Simulation summary

Within r²SCAN+rVV10, from the Fermi surface, the Ti-Au-Cd compound TiAuCd6 [P4/nmm] is found to have a ⟨ħω_p⟩ of 6.21 eV.